Calculated properties

Crystal & Space group & System & Theory & Remark & Result \\
\hline
SnGe9Si6 & P3m1 & +1.2% biaxial strain in the (0001) plane & DFT (PBE) & - & strain normal to the (0001) plane -0.378 % \\
MgZnO2 & P4/mmm, tetragonal & biaxially strained by +2% in the (001) plane & PET-OMAD-S (machine-learned potential) & - & energy relative to the unstrained cell 6.163 meV/atom; mean in-plane stress, positive in tension 4.800 GPa \\
CuO & P42/mmc & - & DFT (PBE) & - & density of states within about 0.2 eV of the Fermi level 0.554 states/eV per atom; mean Fermi velocity 2.984 10⁵ m/s \\
RbCr2F7 & P2/m, monoclinic & - & r2SCAN meta-GGA & - & net magnetic moment 0.00 μB/atom \\
L12 Pd3Sn & - & - & MS2 & - & formation energy -0.59 eV/atom \\
GaAl2N3 & Cm, monoclinic & Cm configuration, 50% heteroatomic pairs & DFT (PBEsol) & - & formation energy -1.22 eV/atom \\
Nb3AsP2 & Cm & Cm order with 50% unlike pairs & TPSS & doubtful: it includes the strain energy of another functional's geometry & energy relative to the Cm order with 25% unlike pairs 3.122 meV/atom \\
Ti7NbC4 & R3m & +1.2% biaxial strain in the (10-10) plane & PET-MAD-S 1.6 (machine-learned potential) & - & volume 13.5 Å³/atom \\